{"formula": "free-standing (001) slab of tetragonal (P42/nmc) HfO₂ with 8 cation layers", "case": "indexed on a 3.6 × 3.6 × 5.2 Å cell, bare", "xc": "r2SCAN+rVV10", "remark": "not checked against measurements", "specific surface energy (mean of both faces) [J/m2]": 1.8, "energy difference E − Em (m: bulk monoclinic P21/c phase) [meV per cation]": 480.3, "ΔE_bulk of the parent phase relative to the m-phase (P21/c) [meV per cation]": 127.8, "size of the vacuum-level shift from one face to the other [eV]": 0.00}
{"formula": "a free-standing (101) film of 10 cation layers cut from tetragonal (P42/nmc) ZrO2", "case": "indexed on a 3.6 × 3.6 × 5.2 Å cell, bare", "xc": "r2SCAN on r2SCAN+rVV10 geometries", "remark": "not checked against measurements", "specific surface energy (mean of both faces) [J/m2]": 1.2, "energy difference E − Em (m: bulk monoclinic P21/c phase) [meV per cation]": 255.3, "ΔE_bulk of the parent phase relative to the m-phase (P21/c) [meV per cation]": 79.8, "size of the vacuum-level shift from one face to the other [eV]": 0.00}
{"formula": "Pbcn Hf₀.₅Zr₀.₅O₂ (100) slab in vacuum (6 cation layers)", "case": "indexed on a 4.9 × 5.7 × 5.2 Å cell, Hf and Zr in alternate planes, at +3% biaxial strain, bare", "xc": "HSE06 on r2SCAN+rVV10 geometries", "remark": "not checked against measurements", "specific surface energy (mean of both faces, relative to the equally strained crystal) [J/m2]": 1.6, "relative energy (unstrained monoclinic P21/c bulk taken as zero) [meV per cation]": 635.3, "energy of the corresponding bulk at the same strain with respect to unstrained monoclinic (P21/c) bulk [meV per cation]": 110.4, "size of the vacuum-level shift from one face to the other [eV]": 0.00}